First-principles data

Compound  Space group  Case  Theory  Remark  Result
hafnium oxide  #29  migration of the Ag interstitial, polar orthorhombic, q=+1  DFT (r2SCAN)  -  [0 0 1] migration barrier 1.23 eV; upper limit on E_mig for (0 1 0) in-plane diffusion 1.35 eV; upper-bound estimate of the three-dimensional migration energy barrier 2.39 eV
SiC  P63mc  N migration by the vacancy mechanism, 4H, on Si's site, paired with a vacancy of Si, charge +1  DFT (r2SCAN)  In r2SCAN a form with the empty site further from the guest, or the host further rearranged, lies up to 0.9 eV below the lowest compact form; In r2SCAN the search met a form with two or more host atoms on other elements' sites, 7.3 eV under the path's top; The program warned of excitonic_instability at the lowest form or on the highest hop, so an electronic state may not be the lowest; At the highest saddle the closed shell isn't the lowest electronic state  migration barrier in the (0 0 1) plane 6.52 eV; maximum saddle-point energy of jumps in which the solute moves 6.22 eV; upper-bound estimate of the three-dimensional migration energy barrier 7.10 eV
silicon  -  migration of the K interstitial, q=+1  RPA+ on HSE06's orbitals  -  3D migration barrier 1.51 eV
alumina  -  O vacancy hopping, corundum, q=+2  RPA+ on HSE06's orbitals  not checked against measurements  migration energy for a single jump over the second-shortest distance (2.62 Å) 1.97 eV
TiO2  P42/mnm  La migration by the vacancy mechanism, rutile, on Ti's site, paired with a vacancy of Ti, charge -5  hybrid DFT (HSE06)  The guest and the vacancy have formal charges of one sign, so they may repel, and be kept together only by the definition  3D migration barrier 1.94 eV
BiCuOTe  P4/nmm  Cu migration by the vacancy mechanism, charge: 1, path: the easiest  r2SCAN on a learned potential's paths  -  migration barrier 0.13 eV
zinc sulfide  #216  Zn-vacancy-assisted migration of Zn-site Ga, zinc-blende, q=-1  hybrid DFT (HSE06)  -  3D migration barrier 1.64 eV; maximum saddle-point energy of jumps in which the solute moves 1.64 eV
zinc telluride  -  migration of the Ar interstitial, q=0  DFT (r2SCAN)  -  3D migration barrier 0.95 eV
gallium nitride  -  migration of the Sn interstitial, q=+4  RPA+ on r2SCAN's orbitals  In r2SCAN a form with the displaced host atom further from the guest, or the host further rearranged, lies up to 0.5 eV below the lowest compact form; this method missed its lab check  migration barrier in the (0 0 1) plane 2.08 eV
SrBi2O6  #162  Sr vacancy hopping, ion charge: 2, path: the easiest  HSE06 on a learned potential's paths  -  migration barrier 2.39 eV
YbPd2Al3  #191  migration of the Al interstitial, path: the easiest  r2SCAN on a learned potential's paths  -  migration barrier 1.13 eV
indium oxide  #206  migration of the As interstitial, bixbyite, q=+3  hybrid DFT (HSE06)  -  3D migration barrier 1.62 eV
SiGe  -  migration of the Al interstitial, ordered zinc-blende, q=+1  RPA+ on r2SCAN's orbitals  At the highest saddle the closed shell isn't the lowest electronic state; If the spin changes on the way, to 2 unpaired electrons, the barrier in r2SCAN could be as low as 1.22 eV; r2SCAN's gap at that k-point is only 0.15 eV in one structure, and the RPA is unsure at small gaps  3D migration barrier 1.22 eV
tin dioxide  -  migration of the vanadium interstitial, rutile, q=+3, unpaired electrons: 2  hybrid DFT (HSE06)  this method missed its lab check  [0 0 1] migration barrier 0.79 eV
gallium arsenide  -  migration of the Pt interstitial, q=0  RPA+ on r2SCAN's orbitals  -  3D migration barrier 0.54 eV
rhodium  -  Rh-vacancy-assisted migration of Rh-site Ge  DFT (r2SCAN)  -  3D migration barrier 1.48 eV; maximum saddle-point energy of jumps in which the solute moves 0.45 eV; Arrhenius activation energy for diffusion 3.09 eV; vacancy formation energy 1.81 eV; vacancy–solute binding energy (positive values indicate attraction) 0.20 eV
InGaAs2  -  migration of the Li interstitial, ordered zinc-blende, q=+1  DFT (r2SCAN)  -  migration barrier in the (0 0 1) plane 0.52 eV
HfSiO4  I41/amd  Sb migration by the interstitial mechanism, zircon-type, charge -1  DFT (r2SCAN)  -  [0 0 1] migration barrier 0.53 eV; upper-bound estimate of the three-dimensional migration energy barrier 1.01 eV
orthorhombic zirconium(IV) nitride  -  N vacancy hopping, ion charge: -3, path: the easiest  HSE06 on a learned potential's paths  -  migration barrier 1.56 eV
InP  -  Cr migration by the interstitial mechanism, zinc-blende, charge +1, unpaired electrons: 5  RPA+ on r2SCAN's orbitals  -  3D migration barrier 0.73 eV
cadmium telluride  -  migration of the Sb interstitial, q=+3  DFT (r2SCAN)  -  3D migration barrier 0.51 eV
MAB phase manganese aluminum boride  #65  B vacancy hopping, path: the easiest  r2SCAN on a learned potential's paths  -  migration barrier 0.79 eV
yttrium oxide  #206  migration of the Zr interstitial, bixbyite, q=+4  DFT (r2SCAN)  r2SCAN's barrier changed by -0.51 eV from the smaller supercell to the larger, so it may not be converged in the cell's size; In r2SCAN a form with the displaced host atom further from the guest, or the host further rearranged, lies up to 0.5 eV below the lowest compact form  3D migration barrier 1.77 eV
boron nitride  -  migration of the S interstitial, hexagonal, q=0  CCSD(T) embedded in RPA+  this method missed its lab check  migration barrier in the (0 0 1) plane 0.14 eV